Nb (Im-3m), (110) surface, 9.4 Å film / MEAM (force field) / E_surf: 2.25 J/m²; vs lab value: Nb (Im-3m): mean surface energy = 2.1 J/m² (high temperature, near melting point)
tantalum tungsten sulfide TaWS4 (Cm, No. 8), atomically thin sheet, 4L / r2SCAN+D3(BJ)-ATM / WF: 6.02 eV
Hf2ZrSe6 (C2/m), sheet, 3 layers / PBE0@PBE / VBM depth below vacuum: 6.21 eV
InGaN2 (R3m), neutral Ga vacancy, 28-atom cell, from the pure elements / PBE+D3(BJ) (remark: doubtful: it includes the strain energy of another functional's geometry) / energy of formation: 7.08 eV
vanadium boride V3B2 (P4/mbm, No. 127), (100) face, 5.7-Å-thick slab / PBE / average DOS within approximately ±0.2 eV of the Fermi level: 0.931 states/eV per atom
CoNi intermetallic (R-3m, No. 166) / PET-OMat-S (machine-learned potential) / atomic volume: 10.8 Å^3/atom
TaNb2Ru9 intermetallic (P-3m1, No. 164), (0001) face, 20.0-Å-thick slab / PBEsol / WF: 4.79 eV
wurtzite CdTe (P6_3mc, No. 186), Br_Te center, 1 out of 18 / PBE (remark: doubtful) / ΔE_sub: 0.31 eV
hafnium zirconium titanium oxide HfZr2TiO8 (P2, No. 3), As_O center (site 4 of 4), doped with 12.5% arsenic / PBEsol (remark: doubtful) / total magnetization of the cell: 0.200 Bohr magnetons / largest atomic spin magnetic moment: 0.052 Bohr magnetons
layered CoLiO2, Sn_Co center, +2% biaxial strain in the (0001) plane, 1/13 doping / r2SCAN / total magnetization of the cell: 1 Bohr magnetons / largest atomic spin magnetic moment: 0.170 Bohr magnetons
HfZrTi6N8 (Amm2) / SevenNet-0 (machine-learned potential) / bulk elastic modulus: 273 GPa
tantalum niobium nitride Ta2NbN3 (R32, No. 155), Hf_Ta center, 1 out of 8 / optB88-vdW (remark: doubtful: it includes the strain energy of another functional's geometry) / ΔE_sub: -0.50 eV